| compound | space group | functional | result |
|---|---|---|---|
| SrPb2O2Br2 | C2/m | r²SCAN+rVV10 | electron effective mass m* (in-plane) 0.47 m₀; electron effective mass for density of states calculations 0.86 m₀; conduction band effective density of states Nc at room temperature 2e+19 cm^-3; spacing of the two lowest CBs 0.22 eV; effective mass (holes) 4.7 m₀; in-plane hole mass 8.7 m₀ |
| MoNF3 | #2 | r²SCAN+rVV10 | electron effective mass m* (in-plane) 46 m₀; electron effective mass for density of states calculations 25 m₀; conduction band effective density of states Nc at room temperature 3.2e+21 cm^-3; spacing of the two lowest CBs 0.00 eV; effective mass (holes) 4.5 m₀; in-plane hole mass 3.0 m₀ |
| Ge2SiAs3 | #12 | r²SCAN+rVV10 | electron effective mass m* (in-plane) 0.35 m₀; electron effective mass for density of states calculations 1.0 m₀; conduction band effective density of states Nc at room temperature 2.6e+19 cm^-3; spacing of the two lowest CBs 0.26 eV; effective mass (holes) 0.46 m₀; in-plane hole mass 0.66 m₀ |
| IrV2S6 | #2 | r²SCAN+rVV10 | electron effective mass m* (in-plane) 5.0 m₀; electron effective mass for density of states calculations 7.9 m₀; conduction band effective density of states Nc at room temperature 5.5e+20 cm^-3; gap to the next-higher conduction band in the same spin channel 0.08 eV; effective mass (holes) 3.5 m₀; in-plane hole mass 4.5 m₀ |
| Mn2BrCl3 | #12 | r²SCAN+U+rVV10 | electron effective mass m* (in-plane) 1.3 m₀; electron effective mass for density of states calculations 6.1 m₀; conduction band effective density of states Nc at room temperature 3.7e+20 cm^-3; gap to the next-higher conduction band in the same spin channel 0.00 eV; effective mass (holes) 1.7 m₀; in-plane hole mass 1.1 m₀ |
| AgFe2Br6Cl2 | #2 | r²SCAN+U+rVV10 | electron effective mass m* (in-plane) 26 m₀; electron effective mass for density of states calculations 9.7 m₀; conduction band effective density of states Nc at room temperature 7.6e+20 cm^-3; gap to the next-higher conduction band in the same spin channel 1.38 eV; effective mass (holes) 3.7 m₀; in-plane hole mass 2.5 m₀ |
| IrICl2 | #2 | r²SCAN+rVV10 | electron effective mass m* (in-plane) 2.4 m₀; electron effective mass for density of states calculations 5.7 m₀; conduction band effective density of states Nc at room temperature 3.4e+20 cm^-3; spacing of the two lowest CBs 0.12 eV; effective mass (holes) 1.8 m₀; in-plane hole mass 1.4 m₀ |
| NaI·H2O | #51 | r²SCAN+rVV10 | electron effective mass m* (in-plane) 0.37 m₀; electron effective mass for density of states calculations 0.34 m₀; conduction band effective density of states Nc at room temperature 5e+18 cm^-3; spacing of the two lowest CBs 0.68 eV; effective mass (holes) 1.6 m₀; in-plane hole mass 1.7 m₀ |
| LiHgAsCl6 | #5 | r²SCAN+rVV10 | electron effective mass m* (in-plane) 0.50 m₀; electron effective mass for density of states calculations 1.1 m₀; conduction band effective density of states Nc at room temperature 2.8e+19 cm^-3; spacing of the two lowest CBs 1.13 eV; effective mass (holes) 2.5 m₀; in-plane hole mass 2.2 m₀ |
| Zn2(O2)F4 | #12 | r²SCAN+rVV10 | electron effective mass m* (in-plane) 4.8 m₀; electron effective mass for density of states calculations 7.7 m₀; conduction band effective density of states Nc at room temperature 5.3e+20 cm^-3; gap to the next-higher conduction band in the same spin channel 0.25 eV; effective mass (holes) 14 m₀; in-plane hole mass 9.0 m₀ |
| Tl2Cd(TeO3)2 | C2/m | r²SCAN+rVV10 | electron effective mass m* (in-plane) 0.47 m₀; electron effective mass for density of states calculations 0.71 m₀; conduction band effective density of states Nc at room temperature 1.5e+19 cm^-3; spacing of the two lowest CBs 1.17 eV; effective mass (holes) 1.4 m₀; in-plane hole mass 2.7 m₀ |
| NaBeInF4 | #11 | r²SCAN+rVV10 | electron effective mass m* (in-plane) 0.77 m₀; electron effective mass for density of states calculations 3.2 m₀; conduction band effective density of states Nc at room temperature 1.5e+20 cm^-3; spacing of the two lowest CBs 0.45 eV; effective mass (holes) 2.4 m₀; in-plane hole mass 3.1 m₀ |
| ZrSe2Br2 | P-1 | r²SCAN+rVV10 | electron effective mass m* (in-plane) 3.8 m₀; electron effective mass for density of states calculations 5.5 m₀; conduction band effective density of states Nc at room temperature 3.3e+20 cm^-3; spacing of the two lowest CBs 0.41 eV; effective mass (holes) 1.9 m₀; in-plane hole mass 2.3 m₀ |
| BiTe2 | C2/m | r²SCAN+rVV10 | electron effective mass m* (in-plane) 0.14 m₀; electron effective mass for density of states calculations 0.50 m₀; conduction band effective density of states Nc at room temperature 8.8e+18 cm^-3; spacing of the two lowest CBs 0.08 eV; effective mass (holes) 0.20 m₀; in-plane hole mass 0.14 m₀ |
| GeSiS3 | #14 | r²SCAN+rVV10 | electron effective mass m* (in-plane) 0.61 m₀; electron effective mass for density of states calculations 0.61 m₀; conduction band effective density of states Nc at room temperature 1.2e+19 cm^-3; spacing of the two lowest CBs 0.63 eV; effective mass (holes) 1.9 m₀; in-plane hole mass 1.4 m₀ |
| VSe4Br | #15 | r²SCAN+rVV10 | electron effective mass m* (in-plane) 1.5 m₀; electron effective mass for density of states calculations 4.9 m₀; conduction band effective density of states Nc at room temperature 2.7e+20 cm^-3; spacing of the two lowest CBs 1.07 eV; effective mass (holes) 1.3 m₀; in-plane hole mass 0.99 m₀ |